DFT results

gas-phase reaction Sb(iBu)3 → SbH(iBu)2 + Me2C=CH2 by transition-state theory on r2SCAN-D4//PBE0-D3(BJ) (remark: not checked against measurements) → log10 of the high-pressure-limit rate constant in s⁻¹ at 200 °C -11.5, log10 of the high-pressure-limit rate constant in s⁻¹ at 300 °C -7.0, log10 of the high-pressure-limit rate constant in s⁻¹ at 400 °C -3.8
gas-phase reaction InCl2(NEt2) → InCl2(NHEt) + C2H4 by transition-state theory on CCSD(T)//PBE0-D3(BJ) (remark: not checked against measurements) → log10 of the high-pressure-limit rate constant in s⁻¹ at 200 °C -16.0, log10 of the high-pressure-limit rate constant in s⁻¹ at 300 °C -10.8, log10 of the high-pressure-limit rate constant in s⁻¹ at 400 °C -7.2
gas-phase reaction Si(NMe2)3(NEtMe) → SiH(NMe2)3 + MeN=CHMe by transition-state theory on PBE0-D3(BJ) (remark: not checked against measurements) → log10 of the high-pressure-limit rate constant in s⁻¹ at 200 °C -21.0, log10 of the high-pressure-limit rate constant in s⁻¹ at 300 °C -15.0, log10 of the high-pressure-limit rate constant in s⁻¹ at 400 °C -10.9
gas-phase reaction SnMe3(OtBu) → SnMe3(OH) + Me2C=CH2 by transition-state theory on ωB97M-V//PBE0-D3(BJ) (remark: not checked against measurements) → log10 of the high-pressure-limit rate constant in s⁻¹ at 200 °C -14.0, log10 of the high-pressure-limit rate constant in s⁻¹ at 300 °C -9.2, log10 of the high-pressure-limit rate constant in s⁻¹ at 400 °C -5.7
gas-phase reaction GeCl3(NMe2) → GeHCl3 + MeN=CH2 by transition-state theory on ωB97M-V//PBE0-D3(BJ) (remark: not checked against measurements) → log10 of the high-pressure-limit rate constant in s⁻¹ at 200 °C -20.9, log10 of the high-pressure-limit rate constant in s⁻¹ at 300 °C -14.9, log10 of the high-pressure-limit rate constant in s⁻¹ at 400 °C -10.7
gas-phase reaction GeH4 → GeH2 + H2 by transition-state theory on r2SCAN-D4//PBE0-D3(BJ) (remark: not checked against measurements) → log10 of the high-pressure-limit rate constant in s⁻¹ at 200 °C -7.0, log10 of the high-pressure-limit rate constant in s⁻¹ at 300 °C -3.2, log10 of the high-pressure-limit rate constant in s⁻¹ at 400 °C -0.6
gas-phase reaction AsH2(OEt) → AsH2(OH) + C2H4 by transition-state theory on CCSD(T)//PBE0-D3(BJ) (remark: not checked against measurements) → log10 of the high-pressure-limit rate constant in s⁻¹ at 200 °C -15.5, log10 of the high-pressure-limit rate constant in s⁻¹ at 300 °C -10.3, log10 of the high-pressure-limit rate constant in s⁻¹ at 400 °C -6.6
the gas-phase reaction SiMe3(NHMe) → SiHMe3 + HN=CH2 by transition-state theory on PBE0-D3(BJ) (remark: not checked against measurements) → log10 of the high-pressure-limit rate constant in s⁻¹ at 200 °C -24.3, log10 of the high-pressure-limit rate constant in s⁻¹ at 300 °C -17.9, log10 of the high-pressure-limit rate constant in s⁻¹ at 400 °C -13.4
gas-phase reaction Hf(NMe2)3(NiPr2) → Hf(NHiPr)(NMe2)3 + propene by transition-state theory on ωB97M(2)//PBE0-D3(BJ) (remark: not checked against measurements) → log10 of the high-pressure-limit rate constant in s⁻¹ at 200 °C -18.8, log10 of the high-pressure-limit rate constant in s⁻¹ at 300 °C -13.2, log10 of the high-pressure-limit rate constant in s⁻¹ at 400 °C -9.3
gas-phase reaction SiH3(NiPr2) → SiH2 + HNiPr2 by transition-state theory on PBE0-D3(BJ) (remark: not checked against measurements; the saddle lies below the separated products) → log10 of the high-pressure-limit rate constant in s⁻¹ at 200 °C -15.8, log10 of the high-pressure-limit rate constant in s⁻¹ at 300 °C -10.7, log10 of the high-pressure-limit rate constant in s⁻¹ at 400 °C -7.1
the gas-phase reaction As(NiPr2)3 → AsH(NiPr2)2 + iPrN=CMe2 by transition-state theory on ωB97M(2)//PBE0-D3(BJ) (remark: not checked against measurements) → log10 of the high-pressure-limit rate constant in s⁻¹ at 200 °C -15.6, log10 of the high-pressure-limit rate constant in s⁻¹ at 300 °C -10.5, log10 of the high-pressure-limit rate constant in s⁻¹ at 400 °C -6.9
gas-phase reaction PH2(OiPr) → PH2(OH) + propene by transition-state theory on r2SCAN-D4//PBE0-D3(BJ) (remark: not checked against measurements) → log10 of the high-pressure-limit rate constant in s⁻¹ at 200 °C -9.8, log10 of the high-pressure-limit rate constant in s⁻¹ at 300 °C -5.6, log10 of the high-pressure-limit rate constant in s⁻¹ at 400 °C -2.7